Calculated properties

According to HSE06 hybrid DFT, Ba2Cd (I4/mmm) (remark: doubtful: it includes the strain energy of another functional's geometry) has an energy of formation of -0.24 eV/atom.

According to optPBE-vdW, Os4Ga (I4/m) has an energy of formation of 0.24 eV/atom.

According to DFT (PBEsol), trigonal Al1 Ga1 Mg2 Pt2 (No. 164) (2/2 SL) has an energy of formation of -0.73 eV/atom.

According to r2SCAN meta-GGA, trigonal As1 Te2 Y3 (No. 164) has an energy of formation of -1.69 eV/atom.

According to r2SCAN meta-GGA, hexagonal B1 C1 Ru2 (No. 187) (3/3 SL) has an energy of formation of 0.07 eV/atom.

According to HSE06 hybrid DFT, tetragonal Co1 Nb2 (No. 140) (remark: doubtful: it includes the strain energy of another functional's geometry) has an energy of formation of 0.04 eV/atom.

According to WC, orthorhombic Pd1 Pt1 Se4 (No. 29) (2/2 SL) (remark: doubtful: it includes the strain energy of another functional's geometry) has an energy of formation of -0.25 eV/atom.

At the DFT (PBEsol) level, rhombohedral Cu1 Ga2 Hf4 Zn1 (No. 166) shows an energy of formation of -0.29 eV/atom.